First-principles data

## YCd3 (Fm-3m)
SevenNet-0 (machine-learned potential) results
min. optical phonon freq. at Γ (imag. as negative): 73.66 cm⁻¹

## rutile-type vanadium(II) fluoride, (001) in-plane biaxial strain of +1%
MACE-MPA-0 (machine-learned potential) results
min. optical phonon freq. at Γ (imag. as negative): 75.85 cm⁻¹

## Co3O4 (Fd-3m), +4.5% biaxial strain in the (001) plane, other dimensions held
CHGNet 0.3.0 (machine-learned potential) results
min. optical phonon freq. at Γ (imag. as negative): 75.34 cm⁻¹

## Cd2SeTe (R3m), (0001) in-plane biaxial strain of -1%
Stillinger-Weber (force field) results
min. optical phonon freq. at Γ (imag. as negative): 62.80 cm⁻¹

## Hg2ZnN2 (I4/mmm)
PET-MAD-S 1.6 (machine-learned potential) results
min. optical phonon freq. at Γ (imag. as negative): 38.42 cm⁻¹

## GeCr2O4 (Fd-3m)
SevenNet-l3i5 (machine-learned potential) results
remark: not the ground state
min. optical phonon freq. at Γ (imag. as negative): 128.7 cm⁻¹

## rutile tin dioxide (P42/mnm)
PBE results
min. optical phonon freq. at Γ (imag. as negative): 111.9 cm⁻¹

## magnesium iodide (MgI2), two-dimensional structure
r²SCAN results
min. optical phonon freq. at Γ (imag. as negative): 62.26 cm⁻¹

## copper gallium sulfide (CuGaS2) (P63/mmc)
PBEsol results
min. optical phonon freq. at Γ (imag. as negative): 22.35 cm⁻¹

## Ca4CBr4 (I4/mmm)
PET-MAD-S 1.6+D3(BJ) (machine-learned potential) results
min. optical phonon freq. at Γ (imag. as negative): 61.94 cm⁻¹

## Cd4SeSTe2 (P2/m)
MACE-MPA-0 (machine-learned potential) results
min. optical phonon freq. at Γ (imag. as negative): -53.47 cm⁻¹

## YScAlN3 (Imm2)
SevenNet-l3i5 (machine-learned potential) results
min. optical phonon freq. at Γ (imag. as negative): -216.4 cm⁻¹

## Zn4S3Te (P3m1)
PBEsol results
min. optical phonon freq. at Γ (imag. as negative): 35.05 cm⁻¹

## In2GaAsSb2 (Imm2)
r²SCAN results
min. optical phonon freq. at Γ (imag. as negative): 42.90 cm⁻¹

## SnSeTe, two-dimensional structure, both in-plane lattice constants changed by +1.2%
PBEsol results
min. optical phonon freq. at Γ (imag. as negative): 79.80 cm⁻¹

## InLiO (P4/mmm), (001) in-plane biaxial strain of +1%
PBE results
min. optical phonon freq. at Γ (imag. as negative): 66.49 cm⁻¹

## GaAl3As3Sb (R3m)
LDA results
min. optical phonon freq. at Γ (imag. as negative): 45.42 cm⁻¹

## ZrHf3N4 (C2/m)
PBEsol results
min. optical phonon freq. at Γ (imag. as negative): 122.3 cm⁻¹

## CdZnSeTe (P3m1), -3% [1-100] uniaxial strain
PBE results
min. optical phonon freq. at Γ (imag. as negative): 37.21 cm⁻¹

## SnSrHfTiO6 (F-43m)
PBE results
min. optical phonon freq. at Γ (imag. as negative): -143.0 cm⁻¹
average ε_∞: 6.678

## t-zirconium dioxide, (001) in-plane biaxial strain of +1.2%
optB88-vdW results
min. optical phonon freq. at Γ (imag. as negative): 72.20 cm⁻¹

## lithium aluminum disulfide (LiAlS2) (P3m1), (0001) in-plane biaxial strain of +3%
PBEsol results
min. optical phonon freq. at Γ (imag. as negative): 91.85 cm⁻¹

## Sn2GeSeTe2 (P-3m1)
SCAN results
min. optical phonon freq. at Γ (imag. as negative): -78.70 cm⁻¹

## HfMoN2 (P-3m1)
PBE results
min. optical phonon freq. at Γ (imag. as negative): 147.1 cm⁻¹

## Co2NiSi6 (I4/mmm), +1% [100] uniaxial strain
PBE results
min. optical phonon freq. at Γ (imag. as negative): 139.1 cm⁻¹

## Ga2AlSbAs2 (Pm)
MACE-MPA-0 (machine-learned potential) results
min. optical phonon freq. at Γ (imag. as negative): 47.49 cm⁻¹

## WMoTe4 (Pmmn), uniaxial [001] strain of +1.5%, laterally clamped
rVV10 results
min. optical phonon freq. at Γ (imag. as negative): 20.88 cm⁻¹

## Hf2SnSiO8 (I-4m2)
PET-OMat-S (machine-learned potential) results
min. optical phonon freq. at Γ (imag. as negative): 22.25 cm⁻¹

## Ga2AlP3 (P3m1), with the lattice vectors of Ga2AlAs3
LDA results
min. optical phonon freq. at Γ (imag. as negative): 78.17 cm⁻¹

## LaScIn6 (P4/mmm)
SevenNet-l3i5 (machine-learned potential) results
min. optical phonon freq. at Γ (imag. as negative): 47.03 cm⁻¹

## ZrAl2Sn (Pmm2)
PET-OMat-S (machine-learned potential) results
min. optical phonon freq. at Γ (imag. as negative): 72.25 cm⁻¹

## MgPbSe2 (R-3m)
LDA results
min. optical phonon freq. at Γ (imag. as negative): 73.76 cm⁻¹